With DD-RSH-CAM, we obtain for a C atom occupying an O lattice site (CO) in ZrP₂O₇ in Pnnm (Wyckoff site 2c, atomic coordinates 0, 0.5, 0) (remark: The perfect crystal gains by a distortion that a defect or a carrier set off in another calculation, so it is probably unstable at 0 K, and these numbers are for the undistorted form) a (+2/0) level relative to the valence band maximum of 3.71 eV, a (+2/0) level's depth below the conduction band minimum of 5.30 eV, a (0/-1) level relative to the valence band maximum of 6.11 eV, a (0/-1) level's depth below the conduction band minimum of 2.91 eV, a (-1/-2) level relative to the valence band maximum of 6.64 eV and a (-1/-2) level's depth below the conduction band minimum of 2.38 eV.